DFT results

[DFT (r2SCAN)] H-covered Si(111) with one H adsorbed on each first-layer Si atom, recoil ejection of SiH from the surface, group recoil of SiH at polar 50° from the outward normal, random open azimuth, Si of the group 1.50 Å below the topmost atom with 3 bonds to surface Si atoms, 1.15 nm² slab cell, 0 K (remark: this method missed its lab check on differences between elements' cohesive energies): frozen-geometry removal energy E_rem of neutral SiH = 6.95 eV